DFT results

In2Al5As4P3 [R3m, rhombohedral]
functional: r2SCAN
cell volume per atom: 23.3 Å3/atom